Within EAM (force field), Fe<sub>2</sub>TiZr in P4/mmm is found to have an incompressibility of 140 GPa. CTaTiZn in R3m was studied in SevenNet-0 (machine-learned potential), where its incompressibility equals 129 GPa. Within PBEsol+D3, Ca6Si2SO in C2/m is found to have an incompressibility of 53 GPa. BaSiSnSrZn<sub>2</sub> in P3m1 was studied in MACE-MPA-0 (machine-learned potential), where its incompressibility equals 40 GPa. Within PET-OMat-S (machine-learned potential), Hf3ZrTi2Ag6 in Cmm2 is found to have an incompressibility of 109 GPa. LaU3As4 in Pm-3m was studied in SevenNet-0 (machine-learned potential), where its incompressibility equals 79 GPa. Ag<sub>2</sub>CaGeS<sub>4</sub> in I222 was studied in PET-OMAD-S (machine-learned potential), where its incompressibility equals 47 GPa. AgAlHg<sub>2</sub>S<sub>4</sub> in I-42m was studied in DFT-PBEsol, where its incompressibility equals 66 GPa. Cd<sub>2</sub>S<sub>3</sub>SeZn<sub>2</sub> in R3m was studied in DFT-PBEsol, where its incompressibility equals 65 GPa. Within MACE-MPA-0+D3(BJ) (machine-learned potential), BiInSb2Se6 in Cm is found to have an incompressibility of 37 GPa. Within DFT-PBEsol, Cu3Sc2InO6 in C2/m is found to have an incompressibility of 142 GPa. Ni<sub>6</sub>RhZr<sub>2</sub> in C2/m was studied in SevenNet-l3i5 (machine-learned potential), where its incompressibility equals 173 GPa. Co3CuAl2 in P3m1 was studied in PET-OMat-S (machine-learned potential), where its incompressibility equals 141 GPa. Ga<sub>3</sub>InPd<sub>8</sub>Sr<sub>4</sub> in Fmm2 was studied in PET-OMat-S (machine-learned potential), where its incompressibility equals 49 GPa. Bi<sub>2</sub>PbSe<sub>2</sub>Te<sub>2</sub> in P2/m was studied in GFN1-xTB (tight binding), where its incompressibility equals 56 GPa. Within PET-OMat-S (machine-learned potential), As<sub>2</sub>Fe<sub>2</sub>SeTe in P-1 is found to have an incompressibility of 129 GPa. Within PET-MAD-S 1.6 (machine-learned potential), AlGaPd<sub>4</sub>S<sub>6</sub> in P1 is found to have an incompressibility of 81 GPa. Nb2W5C2N5 in P-6m2 was studied in MACE-MPA-0 (machine-learned potential), where its incompressibility equals 391 GPa. GeRb<sub>2</sub>Zn in Cmcm was studied in PET-OMAD-S+D3(BJ) (machine-learned potential), where its incompressibility equals 18 GPa. Within PET-OMat-S (machine-learned potential), CN<sub>4</sub>Y<sub>5</sub> in R-3m is found to have an incompressibility of 145 GPa. Co2NiCu in R3m was studied in DFT-PBEsol, where its incompressibility equals 217 GPa. Within rVV10, HfSe<sub>5</sub> in Cmcm is found to have an incompressibility of 30 GPa. AgAuSb<sub>2</sub>Te<sub>2</sub> in Cm was studied in DFT-PBEsol, where its incompressibility equals 43 GPa. Within DFT-r2SCAN, BeTe<sub>2</sub>Zn in Pmn2<sub>1</sub> is found to have an incompressibility of 55 GPa. Within SevenNet-0 (machine-learned potential), Cu<sub>5</sub>Ni<sub>3</sub>Pt<sub>2</sub> in P-6m2 is found to have an incompressibility of 176 GPa. BaCu2In in P63/mmc was studied in MACE-MPA-0 (machine-learned potential), where its incompressibility equals 38 GPa. rhombohedral CaHgI₂ in R3̄m, no. 166 was studied in DFT-PBEsol (remark: doubtful: it relaxed to a cell whose proportions differ from the given one's by over 8%), where its incompressibility equals 8 GPa. Within PET-MAD-S 1.6 (machine-learned potential), Cl<sub>2</sub>I<sub>2</sub>In<sub>2</sub>RbTl in P2/m is found to have an incompressibility of 16 GPa. Within DFT-PBEsol, Cs2AuCuSeS in P1 (remark: doubtful: it relaxed to a cell whose proportions differ from the given one's by over 8%) is found to have an incompressibility of 16 GPa. Pt<sub>2</sub>SnSr<sub>5</sub> in I4/mcm was studied in DFT-PBEsol, where its incompressibility equals 35 GPa. AgCuSr in I-4m2 was studied in DFT-PBEsol, where its incompressibility equals 51 GPa. BaRh<sub>6</sub>SrZn<sub>4</sub> in P6/mmm was studied in DFT-r2SCAN, where its incompressibility equals 123 GPa.